First-principles data

trigonal Sr2MnZnO2SeS (P3m1, No. 156), m/n superlattice, m = 2, n = 2 / HSE06 / net spin moment 0.62 Bohr magnetons per atom
DyAsO4 (I41/amd) / PBEsol+U / net spin moment 0.83 Bohr magnetons per atom
orthorhombic Zr4RuRh3 (Amm2, No. 38) / HSE06 / DOS near E_F (about ±0.4 eV) 0.337 states/eV per atom
YLuBiO2 (Cmmm), 1 + 1 superlattice / LAK / DOS near E_F (about ±0.4 eV) 0.113 states/eV per atom
MnIr2Co (P4/mmm) / PBEsol+SOC / DOS near E_F (about ±0.4 eV) 1.098 states/eV per atom / maximum local spin moment 2.399 μ_B / magnitude of the largest atomic orbital magnetic moment 0.058 μ_B
TaSe2, sheet, two layers, parallel, Se over Se / r2SCAN+rVV10 / work function Φ 4.81 eV
FrCdAs (P-6m2) / r²SCAN / DOS near E_F (about ±0.4 eV) 0.082 states/eV per atom / polycrystalline shear modulus in the Voigt-Reuss-Hill approximation 16.15 GPa / Young's modulus (Voigt–Reuss–Hill average) 40.48 GPa / elastic modulus C11 68.79 GPa / elastic modulus C12 27.47 GPa / elastic modulus C13 7.84 GPa
tetragonal Sr2MgGa7 (P-4m2, No. 115) / PBEsol / DOS near E_F (about ±0.4 eV) 0.259 states/eV per atom
TiCoCu (Cmcm) / PBEsol / calculated bandgap 0.00 eV
trigonal HfNiAuAl (P-3m1, No. 164) / r2SCAN-L (remark: doubtful: it includes the strain energy of another functional's geometry) / formation energy per atom -0.55 eV atom⁻¹
orthorhombic BaCaO4 (Cmme, No. 67), m/n superlattice, m = 2, n = 2 / MACE-MPA-0 (machine-learned potential) / formation energy per atom -1.98 eV atom⁻¹
Ga2TeSe, sheet / rev-vdW-DF2 / formation energy per atom -0.37 eV atom⁻¹